{"formula": "α-quartz SiO2", "sg": "P3_221", "case": "H_i–As_Si", "xc": "r²SCAN", "metastable E(0/+1) - E_VBM [eV]": 1.04, "metastable E(-1/0) - E_VBM [eV]": 6.17, "metastable E(-2/-1) - E_VBM [eV]": 5.84}
{"formula": "rhombohedral AgCoF3", "sg": "R-3c", "case": "(10-14) face, top layer F, then AgCoF, from the bulk band edges", "xc": "HSE", "E_vac − E_VBM [eV]": 7.1}
{"formula": "hexagonal La2Al2I", "sg": "P6_3/mmc", "xc": "r²SCAN+rVV10", "N(E_F) including spin-orbit coupling [per eV per atom]": 0.36}
{"formula": "Gd5Au2Sb", "sg": "I4/mcm", "case": "(101) surface, ending in half a plane of Gd over Gd and Au", "xc": "r²SCAN", "surface energy γ [J m⁻²]": 1.1}
{"formula": "GaTi2V2Se8", "sg": "Imm2", "case": "(110) surface, ending in 4 Se over TiV", "xc": "r²SCAN", "mean E_surf [J m⁻²]": 0.31, "isotropic part of the mean tensile surface stress [N/m]": 1.0}
{"formula": "LiTbO2", "sg": "Pnma", "case": "(100) surface, ending in O over Tb", "xc": "r²SCAN", "remark": "4f levels left out", "position of filled surface states above the valence band edge [eV]": 0.70, "bulk CBM minus lowest unoccupied surface-state energy [eV]": 0.51, "mean in-plane tensile surface stress [N/m]": -0.5}
{"formula": "rhombohedral CdIn4P4Se", "sg": "R3m", "case": "Mg_In defect, site 3a: 0 0 0.59", "xc": "r²SCAN+rVV10 with HSE06 band edges", "E(-1/0) - E_VBM [eV]": 0.06, "E_CBM - E(-1/0) [eV]": 1.19}
{"formula": "monoclinic HfO2", "sg": "P21/c", "case": "Sc on Hf's site", "xc": "r²SCAN with HSE06 band edges", "E(-1/0) - E_VBM [eV]": 0.81, "E_CBM - E(-1/0) [eV]": 4.88}